LuSc3O6 (R-3) | PET-OMat-S (machine-learned potential) | average volume per atom 13.1 Å³/atom
Na2YAgBr6 (R3) | MACE-MPA-0 (machine-learned potential) | average volume per atom 33.7 Å³/atom
chalcopyrite AgGaTe2, under +1.2% shear between [100] and [001] | PET-OMAD-S+D3(BJ) (machine-learned potential) | lowest ω_opt(Γ) (< 0 if imaginary) 26.85 cm-1
CrF3 (R-3c) | r²SCAN | net spin moment 0.75 μ_B/atom
AgInTeSe (P1) | GGA-PBEsol | longitudinal wave speed cL in a polycrystal 3.611 km s⁻¹ | transverse wave speed cT in a polycrystalline solid 1.800 km s⁻¹ | θD^el 208.8 K
VSn2S2Se4 (P3m1), lattice fixed to that of TaSn2S2Se4 | MS-B86bl | average DOS within approximately ±0.2 eV of the Fermi level 0.308 states/eV per atom | near-EF spin polarization 68.99 % | highest spin moment of any atom 1.597 Bohr magnetons
LaNiCuZn (R3m) | r²SCAN | electron-phonon resistivity at 300 K 35.2 μΩ-cm
Na2ThSb2 (P-3m1) | HSE (remark: without LO-TO splitting) | ω_max(Γ) 177 cm-1
Y6SnGeC2 (Fm-3m) | MACE-MPA-0 (machine-learned potential) | average volume per atom 23.0 Å³/atom
ZrCo2Sb2 (I4/mmm) | BLYP | average volume per atom 19.3 Å³/atom
Sr2MnSeO6 (I4/m) | GGA-PBEsol (remark: not the ground state; without LO-TO splitting) | ω_max(Γ) 643 cm-1
Pb2Sn2Se2TeS (Cm), uniaxially strained by +1.6% along [010], zero transverse strain | LDA | computed electronic band gap 0.24 eV
In3Ga4P7 (R3m) | r²SCAN | average volume per atom 22.6 Å³/atom
SrCa5P3At3 (Cm) | r2SCAN+D3(BJ) | direction-averaged hole mass mh (harmonic mean) 0.651 m_e
KMg4Sb3 (R-3m) | PBEsol+D3 | average volume per atom 29.2 Å³/atom
CsH2As (C2) | LDA (remark: without LO-TO splitting) | ω_max(Γ) 1976 cm-1